First-principles data

Stillinger-Weber (force field) run on trigonal Cd2HgZnTe4 (#156) finished: volume = 32.4 A^3/atom